Computed values

amorphous InGaZnO4 of low density (4.75 g/cm³), O atom (bonded to 1 In, 1 Ga and 1 Zn; 2.89 Å from the defect) at interstitial H (charge +1; as a hydroxyl; nearest metals Zn at 2.4 Å, Ga at 2.5 Å, Ga at 2.6 Å, In at 2.8 Å and In at 3.0 Å) by HSE06 on r2SCAN geometries (remark: such values missed their lab check; a learned potential made the glass; includes a lasting rearrangement of the glass) -> C_Q(¹⁷O) 5.87 MHz